Simulation summary

Hf₀.₅Zr₀.₅O₂:Ca (Pca2₁, 3.12% cation-site substitution, 1.56% of O sites vacant for charge balance), lattice-matched to the polar phase's (001) plane under 0% biaxial strain, own minimum-energy orientation, cation disorder from a single Zr₁₆Hf₁₅CaO₆₃ SQS by r2SCAN+rVV10 => effective CN of Ca 6.0, d_mean(Ca), bond length 2.298 Å, effective CN of Hf 6.7, d_mean(Hf), bond length 2.129 Å, effective CN of Zr 6.6, d_mean(Zr), bond length 2.143 Å
native oxide of molybdenum, modeled as amorphous MoO₃ with 4.1 OH per nm², reaction MoO2Cl2 → MoO2Cl* + Cl*, A = 1.46 nm² per cell by optB88-vdW//r2SCAN+rVV10 (remark: r2SCAN+rVV10 missed its lab check on barriers; a lower path may exist; from a constrained structure, not a true saddle; one patch of a glass that a learned potential made) => activation barrier from the adsorbed state 0.46 eV, TS energy relative to separated reactants -0.48 eV
vacancy of S beside a vacancy of S in the same plane in free-standing monolayer WSSe (Janus 2H) by dielectric-dependent range-separated hybrid r2SCAN (remark: depends on the cell's size; such values missed their lab check) => transition level ε(0/+) measured from the VBM 0.12 eV, transition level ε(0/+) measured down from the CBM 2.65 eV, (+1/0) charge transition level relative to the vacuum level -6.00 eV
amorphous In-Ga-Zn oxide (In:Ga:Zn = 3:1:2), O atom (bonded to 3 In and 1 Ga; 3.25 Å from the defect) at an O vacancy (charge 0; the missing O was bonded to 2 In, 1 Ga and 1 Zn; nearest metals Ga at 1.5 Å, In at 1.9 Å, Zn at 2.0 Å, In at 2.6 Å and Ga at 3.0 Å) by r2SCAN (remark: not checked against measurements; a learned potential made the glass; with the core hole its sign may differ) => initial-state O 1s core-level shift (CLS) from the mean O binding energy in the defect-free film -0.22 eV, ΔEB(O 1s, initial state) with respect to the same site in the defect-free cell -0.01 eV
1,3-cyclohexadiene on the Mo(111) surface, chd: 1,3-cyclohexadiene by rev-vdW-DF2 => ΔZPE_ads -0.07 eV, Bader charge on the adsorbate (net) -0.88 e, ΔWF on adsorption, 1.2 nm² per adsorbate -0.53 eV, maximum harmonic vibrational wavenumber of the adsorbate 3059 cm⁻¹
low-density amorphous InGaZnO₄ (5.24 g/cm³), O atom (bonded to 4 In; 3.81 Å from the defect) at an O vacancy holding one H (charge -1; as H on metal; the missing O was bonded to 1 In and 2 Zn; nearest metals Zn at 1.9 Å, In at 2.4 Å, Zn at 2.8 Å, Ga at 3.2 Å and Ga at 3.4 Å) by r2SCAN (remark: such values missed their lab check; a learned potential made the glass; metals trap two of the electrons, and in HSE06 such forms are almost never as stable as charge +1; the sign means little, as η is near 1) => ¹⁷O NMR quadrupolar coupling parameter C_Q 2.46 MHz, EFG asymmetry parameter η 0.97
Laves phase Bi₂Cs, cell and coordinates from the r²SCAN meta-GGA by HSE06 (remark: without dispersion, so weakly bound layers or chains may lie too far apart) => ρλ at constant λ 15.6 ×10⁻¹⁶ Ω m²
SiH2(NEt2)2 adsorbed on amorphous Si3N4 with 4.3 NH2 and 4.3 NH per nm², coverage 0.43 per nm², intact by rev-vdW-DF2//r2SCAN+rVV10 (remark: not checked against measurements; one small patch, and a learned potential made the glass; the surface is metastable, as it has a lower form) => electronic adsorption energy ΔE_ads, exothermic negative -0.80 eV
clean monoclinic HfO₂(-111) surface, Cl atom (bonded to O of the surface) of reacted Cl2 (split into Cl (on O) and Cl (on Hf)), θ = 0.76 nm⁻² by r2SCAN on r2SCAN+rVV10 geometries (remark: other products may be lower; less sure, as electrons probably drifted into a level that the hole pulls down) => Bader atomic charge q(Cl) in the core-hole final state, hole charge counted 0.53 e, extra electrons in the adsorbate's Bader volumes with the core hole relative to the ground state (overestimate of charge transfer) 0.61
H₃PO₄-assisted hydrolysis of the Si–O bond in the SiO₂ cluster model Si(OH)₂F-OSiH₃ in aqueous solution, plus 3 explicit H2O, etchant conc. 1 M, proceeding associatively by ωB97M-V/SMD//B3LYP-D4 (remark: this method missed its lab check; a structure keeps a stray imaginary mode) => ΔE_elec of the adduct intermediate Int3 vs. separated reactants -20.7 kJ/mol
cubic Y₂O₃, vacancy–Si defect pair (V_{Y}–Si_{Y}), charge -2, C1 symmetry, atom: the defect's Si, with 4 O as neighbours by r2SCAN => ωE (stiffest axis, all other atoms clamped) 644 cm⁻¹, second-highest vibrational wavenumber from the single-atom partial Hessian (all other atoms frozen) 575 cm⁻¹, Einstein wavenumber along the softest principal axis (all other atoms fixed) 555 cm⁻¹
non-crystalline In–Ga–Zn oxide with [In]:[Ga]:[Zn] = 2:3:1, In atom (bonded to 5 O at 2.04 to 2.25 Å), undefected host, quenched structure no. 2 by LAK on r2SCAN geometries (remark: such values missed their lab check, which had only other elements; a learned potential made the glass) => ¹¹⁵In nuclear quadrupole coupling constant (C_Q) 154 MHz
substitutional N on the O site in amorphous In-Ga-O (In:Ga = 3:1), in place of an O atom that was bonded to Ga at 1.81 and 1.99 Å and In at 2.10 Å, Fermi level at the bottom of the conduction band, with 1/2 N₂ and 1/2 O₂ as references by DD-PBE0 (remark: a learned potential made the glass; not checked against measurements, and a related check on crystals missed; a single hole may be bound too weakly; one site in one model) => formation energy of the defect in the 0 charge state 4.71 eV
wurtzite AlN with Mg on 33.3% of the cation sites and Ta on 16.7% of the cation sites, stress-free, one quasi-random Al24Mg16Ta8N48 cell, single domain by r2SCAN (remark: the same calculation in r2SCAN+rVV10 missed its lab check; uncertain, as one strain is very soft) => d31 piezoelectric coefficient -10.1 pm/V, d15 piezoelectric coefficient -1.9 pm/V
interstitial F in the Al(111) subsurface, areal fluorine concentration 2.0 nm⁻², lowest-energy configuration with the atom in the first 2.15 Å below the surface by BEEF-vdW on rescaled rev-vdW-DF2 geometries (remark: the same calculation in rev-vdW-DF2 missed its lab check on pure metals; reference state: has an imaginary mode, so a lower structure may lie near) => relative energy (on-surface fluorine taken as zero) 1.73 eV
bare RuAl(110), N atom (bonded to 2 C and Zr; N-C 1.43 Å, N-Zr 2.08 Å) of intact adsorbed Zr(NMe2)4, coverage 1.00 per nm² by r2SCAN on r2SCAN+rVV10 geometries => Bader effective charge of nitrogen in the ground state -1.33 e, Bader atomic charge q(N) in the core-hole final state, hole charge counted -1.24 e, extra electrons in the adsorbate's Bader volumes with the core hole relative to the ground state (overestimate of charge transfer) 0.61